First-principles data

[MoCl4(H2O)2]⁰(aq), distorted octahedral, triplet by ωB97M-V/SMD//B3LYP-D4 with no outer waters -> lowest Wiberg bond order from Mo to Cl 0.79, highest Wiberg bond order from Mo to Cl 0.84, Wiberg bond order from Mo to water 0.28
[MoCl5(H2O)]⁰(aq), octahedral coordination, spin doublet by ωB97M-V/SMD//B3LYP-D4 with no outer waters -> lowest Wiberg bond order from Mo to Cl 0.78, highest Wiberg bond order from Mo to Cl 0.99, Wiberg bond order from Mo to water 0.30
aqueous-phase [MoCl2(OH)2(H2O)2]−, spin-3/2 octahedral complex by ωB97M-V/SMD//B3LYP-D4 with no outer waters -> lowest Wiberg bond order from Mo to Cl 0.45, highest Wiberg bond order from Mo to Cl 0.55, lowest Wiberg bond order from Mo to hydroxide 0.57, highest Wiberg bond order from Mo to hydroxide 0.61, lowest Wiberg bond order from Mo to water 0.24, highest Wiberg bond order from Mo to water 0.26
aqueous [MoCl3(OH)(H2O)2], octahedral, triplet by ωB97M-V/SMD//B3LYP-D4 with no outer waters -> lowest Wiberg bond order from Mo to Cl 0.70, highest Wiberg bond order from Mo to Cl 0.71, Wiberg bond order from Mo to hydroxide 1.05, lowest Wiberg bond order from Mo to water 0.24, highest Wiberg bond order from Mo to water 0.28